Simulation summary

1. orthorhombic MgInH5 (magnesium indium hydride) (Immm): DFT (PBEsol) E_form 0.2 eV atom⁻¹
2. Hf3VRh4 (I4/mmm), on the lattice of Nb3VRh4: r2SCAN meta-GGA magnetic moment 0.3 Bohr magnetons per atom
3. triclinic C14H12Ag2F6N4S4 (P-1): rVV10 (remark: without LO-TO splitting) maximum zone-center phonon frequency (no LO-TO splitting) 3322 cm^-1
4. In3Al4As4Bi3 (R3m), at 1 GPa: r2SCAN meta-GGA average volume per atom 29 Å³/atom
5. trigonal Cu2ZnO3 (copper zinc oxide) (P-3m1): DFT (PBEsol) average volume per atom 9 Å³/atom
6. orthorhombic Co6Mg3Al2Si (cobalt magnesium aluminum silicide) (Immm), at 1.5 GPa: DFT-LDA density of states within about 0.4 eV of the Fermi energy 0.723 states/eV per atom
7. Co4Ga3Al (R-3m): HSE06 hybrid DFT average volume per atom 11 Å³/atom
8. D019 Ni3In: BEEF-vdW magnetic moment 0.1 Bohr magnetons per atom